When the O atom (of those within 4 Å) whose 1s level changes most at an O vacancy (charge +2) in In-Ga-Zn oxide (amorphous, 10:1:1 metal atomic ratio) is calculated with r2SCAN with half a core hole (remark: such values missed their lab check; a learned potential made the glass; some sites aren't minima in HSE06; some sites include a lasting rearrangement of the glass), the onset energy E_onset of the O K absorption edge at 0.25 Mb (average of 33 site values, 1 eV broadening, calibrated against the measured ZnO peak) is 531.10 eV, the lowest O K-edge XAS onset energy among 33 sites (at a cross section of 0.25 Mb, broadened by 1 eV, aligned to the experimental ZnO peak) is 530.19 eV, the photon energy at which the O K-edge absorption cross-section rises to 0.25 Mb (highest of 33 sites, 1 eV broadening, calibrated on the experimental ZnO peak) is 532.00 eV, the site-to-site variation in the oxygen K-edge onset (1σ, 33 sites) is 0.43 eV, the site-averaged O K-edge XANES onset energy (3 sites with 2 In, 1 Ga, and 1 Zn nearest neighbors, 0.25 Mb cross-section criterion, 1 eV broadening, energy scale aligned with the measured ZnO peak) is 531.69 eV and the mean O K-edge NEXAFS onset of the 6 sites having 3 In as bonded neighbours (threshold of 0.25 Mb, spectra broadened by 1 eV and calibrated to the experimental peak of ZnO) is 530.73 eV. We ran HSE06-D3(BJ)//r2SCAN+rVV10 on the reaction O-Zr(C5H5)(NMe2)2* + H2O → O-Zr(C5H5)(NMe2)(OH)* + HNMe2 (co-reactant's ligand exchange; following O-H* + ZrCp(NMe2)3 → O-Zr(C5H5)(NMe2)2* + HNMe2; the grafted Zr is bonded to one O and one OH of the surface) on hydroxylated hexagonal La2O3(0001) at a coverage of 10.0 OH per nm² (1.20 nm² cell) (remark: r2SCAN+rVV10 missed its lab check on barriers; the barrier may be largely the molecule's release from another site) and found that its E_a (relative to the adsorbed state) is 0.56 eV, its apparent activation energy (TS relative to the separated reactants) is -0.30 eV and its E_a,rev (from adsorbed products) is 0.64 eV. When a defect pair of Ge incorporated on the Al sublattice and a vacancy on the N sublattice in AlN (net spin 0 μB at charge -2 and 1 μB at charge -3) is calculated with DFT (r2SCAN) (remark: such values missed their lab check), the PL band width W(0 K) for hole capture by the -3 state is 0.44 eV. When the reaction H2O* + Cl* → HCl* + OH* on Mo(321) precovered with 7.2 Cl per nm² (1.11 nm² cell) is calculated with rev-vdW-DF2 (remark: not checked against measurements), the energy change of the surface reaction, each species adsorbed on its own is 0.74 eV. When a 4-layer stack of WSi2N4 in AbBcBbA CaAbAaC AbBcBbA BcCaCcB stacking (sites lettered from the bottom, anions in capitals) is calculated with DFT (LDA) (remark: not checked against measurements), the vacuum-aligned VBM (upper-side vacuum) is -5.033 eV and the conduction band edge E_c relative to the vacuum level on the upper side is -3.278 eV. We ran RPBE//rev-vdW-DF2 on the reaction NH3* → NH2* + H* on Ir(211) precovered with 9.1 NH per nm² (1.09 nm² cell) (remark: the layer rearranges into a higher form than its reference, and a lower one may exist) and found that its activation energy of the reverse reaction from the separately adsorbed products is 0.84 eV. When AlCl3 adsorbed on Al-terminated RuAl(100) precovered with 5.6 Cl per nm² (1.07 nm² cell) is calculated with RPBE//rev-vdW-DF2 (remark: the same calculation in rev-vdW-DF2 missed its lab check on clean surfaces; the search may have missed a lower arrangement of the layer), the adsorption energy ΔE_ads (exothermic negative) is -0.46 eV and the shift in adsorption energy vs. the clean surface (positive if weaker) is 1.22 eV. We ran DFT (r2SCAN) on an O atom (bonded to 2 Ga; to 3 Ga without the defect; 3.41 Å from the defect) at an O vacancy (charge 0; the missing O was bonded to 4 Ga; nearest metals Ga at 1.2 Å, Ga at 1.7 Å, Ga at 2.2 Å, Ga at 2.5 Å and Ga at 3.5 Å) in a-Ga2O3 (remark: not checked against measurements; a learned potential made the glass; with the core hole its sign may differ) and found that its initial-state ΔBE(O 1s) vs. the O mean in the defect-free film is -0.36 eV and its defect-induced initial-state shift in the O 1s binding energy of the same atom is -0.05 eV. When gaseous SbOF (name: fluorooxoantimony) is calculated with binary-encounter-Bethe (BEB) theory on Hartree-Fock orbitals with an ωB97M-V threshold (remark: this method missed its lab check), the peak value of the total electron ionisation cross-section Q_ion is 6.11 Å². When an O atom (bonded to 1 In and 2 Ga; 2.44 Å from the defect) at an O vacancy (charge +2; the missing O was bonded to 1 In, 1 Ga and 1 Zn; nearest metals Zn at 1.8 Å, In at 2.3 Å, Ga at 2.5 Å, Ga at 3.5 Å and In at 4.0 Å) in low-density a-InGaZnO4 model with ρ = 5.24 g·cm⁻³ is calculated with LAK on r2SCAN geometries (remark: such values missed their lab check; a learned potential made the glass; includes a lasting rearrangement of the glass), the ¹⁷O quadrupole coupling constant (C_Q) is 5.88 MHz. We ran rev-vdW-DF2 on the band of the Mo-O stretch of OH bonded to Hf and Mo (one mode per cell) at the reacting site after the step O-MoF5* + H2O → O-MoF4(OH)* + HF (earlier: MoF6 binds at O-H and loses F as HF) on HfO2(-111) (monoclinic, hydroxylated, terminal OH 2.3/nm², bridging OH 2.3/nm²) (1.3 nm² cell) (remark: other bonds also changed, which the equation doesn't show; the product may have lower forms) and found that its mean bond length ⟨r⟩ of the stretching bonds is 2.019 Å. When CH2CHCH2/Ni2Al3(10-11) adlayer system with Al termination (1.21 nm² cell) is calculated with rev-vdW-DF2 (remark: not checked against measurements), the average formation energy per adsorbate with respect to CH4 and H2 gases, 6.6 adsorbates/nm² is 2.88 eV and the average formation energy per adsorbate with respect to CH4 and H2 gases, 7.4 adsorbates/nm² is 3.05 eV.